Simulation summary

## gas-phase dissociation Mo(NtBu)2 → Mo(NtBu) + NtBu
B2GP-PLYP-D3(BJ)//ωB97X-D3(BJ) results
remark: not checked against measurements; a ground state's spin is unsure; spin-contaminated
bond cleavage energy at 0 K: 5.12 eV

## Sb–Br bond in gas-phase SbBr
ωB97M-V//ωB97X-D3(BJ) results
remark: not checked against measurements
bond cleavage energy at 0 K: 2.58 eV

## unimolecular decomposition of LaBr2(NH2)(g) to LaBr(NH2)(g) and Br(g)
PBE0-D3(BJ)//ωB97X-D3(BJ) results
remark: not checked against measurements
bond cleavage energy at 0 K: 4.72 eV

## gas-phase dissociation GeMe2(OH)2 → GeMe(OH)2 + CH3
CCSD(T)//ωB97X-D3(BJ) results
remark: not checked against measurements
bond cleavage energy at 0 K: 3.49 eV

## unimolecular decomposition of HfCl3(g) to HfCl2(g) and Cl(g)
r2SCAN-D4//ωB97X-D3(BJ) results
remark: not checked against measurements
bond cleavage energy at 0 K: 5.42 eV

## gas-phase dissociation Mo(CO)2(CNMe) → Mo(CO)2 + CNMe, CNMe: methyl isocyanide
ωB97M-V//ωB97X-D3(BJ) results
remark: not checked against measurements; a ground state's spin is unsure
bond cleavage energy at 0 K: 2.30 eV

## the gas-phase dissociation Hf(OMe)4(CO) → Hf(OMe)4 + CO
PBE0-D3(BJ)//ωB97X-D3(BJ) results
remark: not checked against measurements
bond cleavage energy at 0 K: 0.11 eV

## unimolecular decomposition of AsFCl(g) to AsCl(g) and F(g)
CCSD(T)//ωB97X-D3(BJ) results
remark: not checked against measurements
bond cleavage energy at 0 K: 4.33 eV

## gas-phase dissociation Hf(NEtMe)2 → Hf(NEtMe) + NEtMe
B2GP-PLYP-D3(BJ)//ωB97X-D3(BJ) results
remark: not checked against measurements
bond cleavage energy at 0 K: 3.95 eV

## unimolecular decomposition of MoS3(g) to MoS2(g) and S(g)
r2SCAN-D4//ωB97X-D3(BJ) results
remark: not checked against measurements
bond cleavage energy at 0 K: 4.38 eV

## unimolecular decomposition of CCl4(g) to CCl3(g) and Cl(g)
CCSD(T)//ωB97X-D3(BJ) results
remark: not checked against measurements
bond cleavage energy at 0 K: 2.90 eV

## gas-phase dissociation Ta(NtBu)(NEtMe)2 → Ta(NEtMe)2 + NtBu
r2SCAN-D4//ωB97X-D3(BJ) results
remark: not checked against measurements
bond cleavage energy at 0 K: 5.85 eV

## unimolecular decomposition of InH(OH2)(g) to In(OH2)(g) and H(g)
ωB97M-V//ωB97X-D3(BJ) results
remark: not checked against measurements
bond cleavage energy at 0 K: 2.63 eV

## unimolecular decomposition of NbOCl3(g) to NbCl3(g) and O(g)
B2GP-PLYP-D3(BJ)//ωB97X-D3(BJ) results
remark: not checked against measurements
bond cleavage energy at 0 K: 7.76 eV

## the gas-phase dissociation Si(OH)(OEt) → Si(OH) + OEt
ωB97M-V//ωB97X-D3(BJ) results
remark: not checked against measurements; a structure keeps a stray imaginary mode
bond cleavage energy at 0 K: 4.81 eV

## Pd–OAc bond cleavage in gas-phase Pd(OAc)
r2SCAN-D4//ωB97X-D3(BJ) results
remark: not checked against measurements
bond cleavage energy at 0 K: 3.01 eV

## the gas-phase dissociation B(SiH3)2 → B(SiH3) + SiH3
B2GP-PLYP-D3(BJ)//ωB97X-D3(BJ) results
remark: not checked against measurements; a structure keeps a stray imaginary mode
bond cleavage energy at 0 K: 3.37 eV

## unimolecular decomposition of RuS3(g) to RuS2(g) and S(g)
B2GP-PLYP-D3(BJ)//ωB97X-D3(BJ) results
remark: not checked against measurements; a ground state's spin is unsure
bond cleavage energy at 0 K: 4.75 eV

## the gas-phase dissociation GeMe(CF3) → GeMe + CF3
CCSD(T)//ωB97X-D3(BJ) results
remark: not checked against measurements
bond cleavage energy at 0 K: 2.83 eV

## the gas-phase dissociation CuCl(SMe2) → Cu(SMe2) + Cl
CCSD(T)//ωB97X-D3(BJ) results
remark: not checked against measurements
bond cleavage energy at 0 K: 5.08 eV

## gas-phase dissociation GeMeI3 → GeI3 + CH3
B2GP-PLYP-D3(BJ)//ωB97X-D3(BJ) results
remark: not checked against measurements
bond cleavage energy at 0 K: 2.93 eV

## gas-phase dissociation SH(OEt) → S(OEt) + H
B2GP-PLYP-D3(BJ)//ωB97X-D3(BJ) results
remark: not checked against measurements
bond cleavage energy at 0 K: 3.14 eV

## unimolecular decomposition of CFCl(g) to CCl(g) and F(g)
PBE0-D3(BJ)//ωB97X-D3(BJ) results
remark: not checked against measurements
bond cleavage energy at 0 K: 4.89 eV

## gas-phase dissociation W(NtBu)2 → W(NtBu) + NtBu
B2GP-PLYP-D3(BJ)//ωB97X-D3(BJ) results
remark: not checked against measurements; spin-contaminated
bond cleavage energy at 0 K: 5.71 eV